Calculated properties

crystal	space group	system	functional	remark	result
hydroxylated monoclinic ZrO2(-111), with 4.5 bridging OH per nm²	-	Cl atom (bonded to Si; accepting an H bond from O) of intact adsorbed Si(nPr)Cl3, coverage 0.75 per nm²	r2SCAN+rVV10	partly dissociated, with a bond stretched by over 18%; at best metastable, as a reacted form is lower; a bond of the surface opens	d_Cl-Si 2.26 angstrom; d(H···A) of the H-bond accepted from O 2.00 angstrom; perpendicular height above the outermost heavy atom of the adsorbate-free substrate 1.3 angstrom
α-SnO	-	K substitutional on Sn (K_Sn), charge -1, atom: O with 3 Sn at 2.13 to 2.15 Å and 1 K at 2.61 Å, 2.6 Å from the defect	r2SCAN	-	ground-state Bader charge of O -1.31 e; defect-induced change in the Bader charge on oxygen 0.01 e
Ge(111) with every top Ge atom bearing a single F	-	etch step (*Ge)3GeF + Cl2(g) → (*Ge)2GeClF + *GeCl (Cl2 breaking the Ge-Ge back bond), 1.25 nm² slab cell	r2SCAN+rVV10	not checked against measurements	ΔE (separated reactants → product, best site) -0.66 eV
hydroxylated bixbyite In2O3(111) slab carrying 3.4 bridge-bonded OH per nm²	-	band of the Hf-O stretch of OH bonded to Hf and In (mixed with the In-O stretch of OH bonded to Hf and In; one mode per cell) at the reacting site after the step O-H* + HfCl4 → O-HfCl3* + HCl, 1.8 nm² per periodic cell	r2SCAN+rVV10	the product may have lower forms	mean internuclear distance r of the bonds taking part in the stretch 2.129 angstrom; longitudinal Cartesian force constant between the bonded atoms 6.9 eV/Å²; participation of the named motion in the band 48 %
H/NiAl(100) with Al termination, H present as an atomic layer	-	H at a coverage of 10.6 × 10¹⁸ atoms m⁻²	rev-vdW-DF2	this method missed its lab check on pure metals; the clean slab may be magnetic	mean adsorption energy per H atom relative to gaseous ½ H2, negative if exothermic -0.30 eV
diamond (C)	-	S–N complex (S_C–N_C), S = 1/2 center, net charge +2, symmetry ~C3v	HSE06	-	N↑ − N↓ summed over all C atoms 0.19 electrons; N↑ − N↓ summed over all N atoms 0.45 electrons; N↑ − N↓ summed over all S atoms 0.35 electrons
bare W(110)	-	band of the Mo-Cl stretch of Cl bonded to Mo (one mode per cell) at the reacting site after the step MoO2Cl2 → MoO2Cl* + Cl*, 1.1 nm² cell	PBEsol	not checked against measurements; the product may have lower forms	I_IR per cell (E ⊥ surface) 34 km/mol
amorphous TiSi2O6	-	reaction Si-O + H2O → Si-OH + H-O of one molecule with one Si-O bond, at one 1.61 Å bond picked for a low transition state, with the attacked Si bonded to 4 O, and the leaving O to 1 Si and 2 Ti at angles of 111° and 138° to the bond, in the product	r2SCAN+rVV10	a learned potential made the glass; other bonds change too; the attacked bond doesn't fully break	net charge on the attacked Si by Bader partitioning 3.26 e; Bader charge q(O) of the leaving atom -1.37 e; Bader charge on the O atom of the molecule -1.44 e; net atomic charge of the transferred H from Bader analysis 0.62 e
a-GaZnO (Ga:Zn = 5:1)	-	O atom (of a hydroxyl; neighbours Ga at 2.02 Å (which has 5 O), Ga at 2.04 Å (5 O); H at 0.967 Å; 0.97 Å from the defect) at interstitial H (charge -1; as a hydroxyl; nearest metals Ga at 2.4 Å, Ga at 2.5 Å, Ga at 2.9 Å, Ga at 3.0 Å and Ga at 3.2 Å)	HSE06 ΔSCF on r2SCAN geometries	a learned potential made the glass; metals trap two of the electrons; includes a lasting rearrangement of the glass; without the cell's charged background, about 0.2 eV higher per unit of positive charge	O 1s binding energy relative to the average for oxygen in the defect-free film 0.40 eV
ordered Hf0.5Zr0.5O2	No. 4	Pb substitutional on Hf (Pb_Hf), ordered alloy	HSE06	this charge state isn't settled	nearest-neighbor Pb-O distance (charge state +2) 2.04 angstrom; displacement of Pb from the lattice site in charge state +2 0.19 angstrom
bare Mo(110) slab	-	N atom (bonded to C and Mo, and to Mo of the surface; one of 2 alike) of intact adsorbed Mo(NtBu)2(NMe2)2, adsorbate coverage of 0.65 per nm²	RPBE ΔSCF on r2SCAN+rVV10 geometries	its lab check passed, but had no case like this; at best metastable, as a reacted form is lower	N 1s BE (vs. E_F, one-point calibration to experiment) 396.83 eV
antiparallel bilayer of GaSe-type AlSe on ZrS2 midway between AbC AccA and AbC BaaB stacking	-	registry given bottom first, anions in caps, strained to a shared lattice constant a	HSE06-D3(BJ) on r2SCAN+rVV10 geometries	not checked against measurements	electrostatic potential offset between vacuum plateaus (top minus bottom) 32.5 mV
Cl-adsorbed Si(111) (θ = 2.6 Cl/nm², clean starting surface: 2×2 with adatoms and rest atoms)	-	reaction Cl(g) → Cl(surface), 1.53 nm² slab cell	r2SCAN+rVV10	this method missed its lab check on metals; a rebuilt layer, which a real surface needn't reach	integral reaction energy at this coverage, averaged from zero coverage -4.20 eV
gaseous TaCl3(OiPr)2	-	name: trichlorodiisopropoxotantalum	G0W0@ωB97X-D3(BJ)//ωB97X-D3(BJ)	not checked against measurements	binding energy of occupied level 25, counted from the highest, with levels of like energy grouped 24.5 eV; binding energy of occupied level 26, counted from the highest, with levels of like energy grouped 24.7 eV; binding energy of occupied level 27, counted from the highest, with levels of like energy grouped 25.0 eV; binding energy of occupied level 28, counted from the highest, with levels of like energy grouped 31.1 eV
SiO2 on Si0.75Ge0.25(110) pseudomorphic to Si	-	Si dangling bond (backed by three Si, a centre of the Pb family) near the interface, 0.7 Å into the Si0.75Ge0.25 from interface 2, total charge 0, reaction: Si• + H2O → Si-OH + H	LC-ωPBE	one path at one site in one model; the bonds that change differ from those named; the released atom ends up bonded, not free; not checked against measurements	energy of the transition state with respect to the neutral dangling bond plus free H2O 1.41 eV
Si0.5Ge0.5(100) with dimer Si sites terminated by OH and dimer Ge sites by H, in a side-to-side alternating pattern along the row	-	reaction O-H* + SiH3(NiPr2) → O-SiH3* + HNiPr2 (first ligand exchange), in-plane supercell area 1.22 nm²	r2SCAN+rVV10	one random arrangement of the alloy	Si-O bond length of the newly formed bond in the product 1.64 angstrom